With r2SCAN+rVV10, we obtain for the reaction Si-O + HF → Si-F + H-O of one molecule with one Si-O bond in non-crystalline Zn2SiO4 (one reaction site chosen for a low transition state: 1.6 Å bond, attacked Si 4-fold coordinated by O, leaving O linked to 1 Si and 1 Zn at 109° from the bond) (remark: this method missed its lab check on reaction energies; a learned potential made the glass; other bonds change too; the search is unsure in glasses with a metal) a reaction energy (from the free gas and the empty glass, negative if favourable) of -1.11 eV.